DFT results

(0001) hexagonal TaSi2 surface, 10.9 Å thin film
functional: vdW-DF2
remark: doubtful: it includes the strain energy of another functional's geometry
surface energy: 1.9 J/m²

Li2O (space group Fm-3m), (111) surface, 5.3 Å film
functional: GGA-PBE
remark: doubtful: it includes the strain energy of another functional's geometry
surface energy: 0.5 J/m²

WMo (space group Cmme), (010) surface, 8.9 Å film
functional: GGA-PBE
remark: doubtful: it includes the strain energy of another functional's geometry
surface energy: 3.0 J/m²

(11-20) Co2Pd surface (space group #164), 6.6 Å thin film
functional: r²SCAN
remark: doubtful: it includes the strain energy of another functional's geometry
surface energy: 1.9 J/m²

(010) SnGeS2 surface (space group #8), 5.9 Å thin film
functional: SevenNet-l3i5 (machine-learned potential)
surface energy: 0.3 J/m²

ZrTiSi2 (space group Pmc21), (010) surface, 10.3 Å film
functional: GGA-PBEsol
surface energy: 2.5 J/m²

(11-20) In2PAs surface (space group #156), 4.2 Å thin film
functional: GGA-PBEsol
surface energy: 0.5 J/m²

(10-10) NiAs-type CrSe surface, 9.8 Å thin film
functional: GGA-PBE
remark: not the ground state
surface energy: 0.5 J/m²

Pb3Si5 (space group R3m), (11-20) surface, 8.6 Å film
functional: DFT-LDA
remark: doubtful: it includes the strain energy of another functional's geometry
surface energy: 0.8 J/m²

(11-20) YScAlN3 surface (space group #156), 6.4 Å thin film
functional: DFT-LDA
remark: doubtful: it includes the strain energy of another functional's geometry
surface energy: 2.2 J/m²

(11-20) L11 NiCu surface (space group #166), 6.2 Å thin film
functional: EAM (force field)
surface energy: 1.9 J/m²

(11-20) NiAuSn2 surface (space group #164), 10.4 Å thin film
functional: GGA-PBEsol
remark: doubtful: it includes the strain energy of another functional's geometry
surface energy: 1.0 J/m²

(001) rock-salt HfN surface, 11.3 Å thin film
functional: SevenNet-l3i5 (machine-learned potential)
surface energy: 1.5 J/m²

(100) anatase TiO2 surface, 3.8 Å thin film
functional: Buckingham (force field)
surface energy: 1.6 J/m²
lab value: TiO2 (anatase, I41/amd): mean surface energy 0.7 J/m²

(11-20) WC-type TaN surface, 5.9 Å thin film
functional: WC
remark: doubtful: it includes the strain energy of another functional's geometry
surface energy: 3.6 J/m²

TaVH (space group Cm), (010) surface, 8.1 Å film
functional: MACE-MPA-0 (machine-learned potential)
surface energy: 2.5 J/m²

(010) WSiGe surface (space group #59), 4.0 Å thin film
functional: GGA-PBE
surface energy: 1.8 J/m²

(010) Y2Al3SnSi surface (space group #8), 10.3 Å thin film
functional: GGA-PBEsol
surface energy: 1.2 J/m²

(0001) dhcp Al surface, 7.1 Å thin film
functional: PET-OMat-S (machine-learned potential)
surface energy: 0.7 J/m²
lab value: Al (fcc, Fm-3m): mean surface energy 1.169 J/m² (polycrystal, ultrasonic measurement)

(100) Ru2GeSi surface (space group #4), 9.6 Å thin film
functional: MACE-MPA-0 (machine-learned potential)
surface energy: 1.8 J/m²

(11-20) PdAu surface (space group #166), 7.2 Å thin film
functional: GGA-PBE
surface energy: 1.3 J/m²

Ni2PAs (space group P-6m2), (11-20) surface, 5.2 Å film
functional: PET-OMat-S (machine-learned potential)
surface energy: 0.9 J/m²

(010) Ag3In2BiO6 surface (space group #12), 10.2 Å thin film
functional: MACE-MPA-0+D3(BJ) (machine-learned potential)
surface energy: 0.9 J/m²

AlN (space group Fm-3m), (110) surface, 21.5 Å film
functional: WC
remark: doubtful: it includes the strain energy of another functional's geometry
surface energy: 3.4 J/m²